scandium trialuminide (Pm-3m), freestanding 3.07-nm-thick (111)-oriented thin film, slab of 13 atomic layers, ordered F adlayer (3.5 atoms/nm²) on the top surface | r2SCAN meta-GGA | relaxed interlayer spacing (layers 1 and 2 from the top) 2.388 Å | relaxed interlayer spacing (layers 2 and 3 from the top) 2.378 Å | relaxed interlayer spacing (layers 3 and 4 from the top) 2.363 Å
ruthenium monosilicide (Pm-3m), freestanding 1.44-nm-thick (110)-oriented thin film, thickness of 7 atomic planes | r2SCAN meta-GGA | relaxed interlayer spacing (layers 1 and 2 from the top) 2.046 Å | relaxed interlayer spacing (layers 2 and 3 from the top) 2.058 Å | relaxed interlayer spacing (layers 3 and 4 from the top) 2.054 Å
Os2Al3 (I4/mmm), free-standing 0.71 nm thick (001) film, 5 atomic layers, both faces Al-terminated and cut 1.26 Å above the next Os layer | r2SCAN meta-GGA | relaxed interlayer spacing (layers 1 and 2 from the top) 1.180 Å | relaxed interlayer spacing (layers 2 and 3 from the top) 1.537 Å | relaxed interlayer spacing (layers 3 and 4 from the top) 1.537 Å
Al3Ir (P63/mmc), free-standing 0.85 nm thick (11-20) film, 4 atomic layers | r2SCAN meta-GGA | relaxed interlayer spacing (layers 1 and 2 from the top) 2.143 Å | relaxed interlayer spacing (layers 2 and 3 from the top) 2.160 Å | relaxed interlayer spacing (layers 3 and 4 from the top) 2.143 Å
platinum monosilicide (Pnma), freestanding 1.79-nm-thick (001)-oriented thin film, atomic layers: 24, termination: Si on Pt (both surfaces), as-cut outer layer spacing: 0.66 Å | r2SCAN meta-GGA | relaxed interlayer spacing (layers 1 and 2 from the top) 0.882 Å | relaxed interlayer spacing (layers 2 and 3 from the top) 0.409 Å | relaxed interlayer spacing (layers 3 and 4 from the top) 0.583 Å
OsAl (Pm-3m), free-standing 1.91 nm thick (110) film, 9 atomic layers | r2SCAN meta-GGA | relaxed interlayer spacing (layers 1 and 2 from the top) 2.120 Å | relaxed interlayer spacing (layers 2 and 3 from the top) 2.105 Å | relaxed interlayer spacing (layers 3 and 4 from the top) 2.121 Å
tantalum heminitride (P-3m1), freestanding 0.71-nm-thick (10-10)-oriented thin film, atomic layers: 8, termination: Ta on both faces, as-cut spacing to next Ta layer: 0.89 Å | r2SCAN meta-GGA (remark: magnetic here, unlike the bulk, perhaps spuriously) | relaxed interlayer spacing (layers 1 and 2 from the top) 0.796 Å | relaxed interlayer spacing (layers 2 and 3 from the top) 0.852 Å | relaxed interlayer spacing (layers 3 and 4 from the top) 0.889 Å
ruthenium monoaluminide (Pm-3m), freestanding 4.01-nm-thick (110)-oriented thin film, thickness of 19 atomic planes | r2SCAN meta-GGA | relaxed interlayer spacing (layers 1 and 2 from the top) 2.091 Å | relaxed interlayer spacing (layers 2 and 3 from the top) 2.100 Å | relaxed interlayer spacing (layers 3 and 4 from the top) 2.110 Å